DFT results

compound; symmetry; theory; remark; result; experimental value
Mg5Mn2O8; Immm; PBE+U; -; formation energy -2.60 eV per atom; -
Ba3Mn2O5Br; P4/mmm; r2SCAN+rVV10; -; "density 5.78 g/cm^3; formation energy ΔE_cp relative to the most competing phases -22 meV per atom; cohesion energy 5.29 eV per atom; N(E_F) 0.07 per eV per atom"; -
Mn2TlAsTe; P4/nmm; r2SCAN+rVV10; -; magnetic moment per atom 0.00 μ_B/atom; -
HfNbSe4; R3m; r2SCAN+rVV10; -; "density 6.84 g/cm^3; formation energy ΔE_cp relative to the most competing phases 39 meV per atom; cohesion energy 5.28 eV per atom; N(E_F) 0.27 per eV per atom"; -
Ba3Sc4O9; R-3m; r2SCAN meta-GGA; -; "G-modulus 68 GPa; Young's modulus E 174 GPa"; -
MgNi2H4; I4/mmm; r2SCAN meta-GGA; -; formation energy -0.04 eV per atom; -
MgAl2GeO6; R3; G0W0 with the Bethe-Salpeter equation (from r2SCAN); -; "calculated optical energy gap from BSE on top of G0W0 7.14 eV; lowest direct exciton energy (G0W0+BSE) 7.18 eV; calculated E_b of the optical-gap exciton 0.52 eV"; -
YNi4Pd; F-43m; r2SCAN meta-GGA; -; magnetic moment per atom 0.32 μ_B/atom; -
Na2FeOsO6; P2_1/c; r2SCAN meta-GGA; -; "density 5.97 g/cm^3; formation energy ΔE_cp relative to the most competing phases 5 meV per atom; cohesion energy 4.72 eV per atom; N(E_F) 0.21 per eV per atom"; -
WTe2; R-3m; r2SCAN+rVV10; -; "density 9.32 g/cm^3; formation energy ΔE_cp relative to the most competing phases 37 meV per atom; cohesion energy 4.55 eV per atom"; WTe2 (Pmn21): density 9.43 g/cm³
Cr3MoO8; Cmmm; r2SCAN+U; the magnetic order is undecided; "maximum local magnetic moment 2.25 μ_B; spontaneous magnetization 0.77 T; spin polarization ratio at the Fermi energy (absolute value) 100 %; FM stabilisation energy against the most favourable competing order 3.3 meV per magnetic atom"; -
chalcopyrite CaGeN2; -; DFT (PBEsol); -; "mean linear thermal expansion coefficient at 300 K (full QHA, PBEsol) 7.4 ppm/°C; magnitude ratio of negative to positive mode contributions to the CTE at 300 K (PBEsol) 11 %"; -